Simulation summary

| crystal | case | theory | remark | result |
|---|---|---|---|---|
| splitting of adsorbed CH<sub>3</sub>CH<sub>2</sub>CH into adsorbed CH<sub>3</sub>CH<sub>2</sub>C and one hydrogen adatom on the silicon-terminated (210) face of TiSi (axis lengths b < c < a) | - | RPBE//rev-vdW-DF2 | not checked against measurements | Δ<sub>r</sub>E for separately adsorbed species 0.45 eV |
| otherwise clean Si(001)-2×1 | reaction H* + H* → H2(g) (recombinative desorption) at facing atoms of two dimer rows (Ge-H and Ge-H), 2.36 nm² cell | r2SCAN+rVV10 | not checked against measurements; a bare dimer is flat rather than buckled in some state; a state with two lone dangling bonds may have a lower, spin-polarized form | energy change of reaction, final state = separated products 1.16 eV; reaction energy to the adsorbed products, before desorption 1.61 eV |
| the reaction CC(C)O* → CCO* + C* on Mo(321) | - | RPBE//rev-vdW-DF2 | not checked against measurements | Δ<sub>r</sub>E for separately adsorbed species -0.34 eV |
| amorphous Si3N4 with 4.3 NH2 and 4.3 NH per nm², carrying the product of N-H* + Ru(EtCp)2 → N-Ru(EtCp)* + EtCpH | reaction Ru(EtCp)* + H2 → RuH* + EtCpH, 1.16 nm² surface unit cell | rev-vdW-DF2//r2SCAN+rVV10 | not checked against measurements; a structure isn't fully relaxed; its edge-sharing tetrahedra may be unusually reactive; one patch of a glass that a learned potential made; the precursor's own reaction is doubtful; the slab has a lower form | energy of the adsorbed products relative to the separated reactants 0.57 eV; ΔE<sub>des</sub> (gaseous product) 2.69 eV |
| reaction Ru(CH3CH)Cp(CO)2* → RuCp(CO)2* + CH3CH* on Ru(0001) | - | RPBE//rev-vdW-DF2 | this method puts whole depositions too far uphill | Δ<sub>r</sub>E for separately adsorbed species -1.19 eV |
| dissociation of adsorbed SiCl<sub>3</sub> into adsorbed SiCl<sub>2</sub> and Cl on the Ni/Si-terminated NiSi(111) surface | - | r2SCAN+rVV10//rev-vdW-DF2 | not checked against measurements | Δ<sub>r</sub>E for separately adsorbed species -0.70 eV |
| adsorbed HI + adsorbed Br → adsorbed HBr + adsorbed I over W(110) | - | r2SCAN+rVV10//rev-vdW-DF2 | not checked against measurements | Δ<sub>r</sub>E for separately adsorbed species 0.14 eV |
| monoclinic ZrO<sub>2</sub>(-111), hydroxylated (4.5 bridging OH per nm²) | reaction O-H* + Ru(EtCp)2 → O-Ru(EtCp)* + EtCpH (Ru(EtCp)2 = bis(ethylcyclopentadienyl)ruthenium) at a full inhibitor layer of butanal (bound by butanal + H* → C4H9O*; 3.0 per nm²), less one molecule per cell,, 1.33 nm² surface unit cell | optB88-vdW//r2SCAN+rVV10 | not checked against measurements | energy of the adsorbed products relative to the separated reactants 0.87 eV |